{"compound": "GeO2", "space_group": "I4_1/amd, No. 141", "method": "GGA-PBEsol", "energy relative to the P21/c phase [meV atom⁻¹]": -22.72}